compound & symmetry & functional & result \\
\hline
SiO2 & P61 & r2SCAN & hydrostatic piezoelectric coefficient d_h 1.1 pC/N; lowest eigenvalue of the piezoelectric strain tensor d_3jk (field along polar axis 3) -0.8 pC/N; maximum shear piezoelectric coefficient 1.6 pC/N; maximum thickness-shear mode (TSM) coupling k² 0.5 % \\
LiHoMgWN4 & I-4 & r2SCAN & hydrostatic piezoelectric coefficient d_h 0.0 pC/N; maximum shear piezoelectric coefficient 27.1 pC/N; maximum thickness-shear mode (TSM) coupling k² 7.5 % \\
Mg2TaN3 & Cmc21 & r2SCAN & hydrostatic piezoelectric coefficient d_h 6.0 pC/N; lowest eigenvalue of the piezoelectric strain tensor d_3jk (field along polar axis 3) -11.1 pC/N; maximum shear piezoelectric coefficient 27.9 pC/N; maximum thickness-shear mode (TSM) coupling k² 21.7 % \\